Computed values

crystal; symmetry; case; theory; remark; result
Hf2SSe2Te; Cm; -; vdW-DF-C09; -; calculated band gap E_g 0.00 eV
AlGa3N4; P3m1; -; DFT-PBEsol; -; frequency of the lowest Γ-point optical mode (negative values denote imaginary frequencies) 106.5 cm^-1
HgZn3S4; P3m1; under biaxial strain of +1.5% in the (0001) plane, other dimensions fixed; mBJ; -; electron effective mass 0.27 m_0
ZrNb5C6; C2/m; -; DFT-PBE; -; E_f -0.67 eV/atom
Ti3NbN4; I4/mmm; -; DFT-PBE; -; atomic volume 9.9 Å³ per atom
Zn2PBr; -; nanosheet; PBE0@PBE; doubtful; EA 2.94 eV
SnGeSSe; Pmc21; -; rev-vdW-DF2; doubtful; electron effective mass 0.30 m_0
PbCdS2; P3m1; -; DFT-PBEsol; -; atomic volume 28.9 Å³ per atom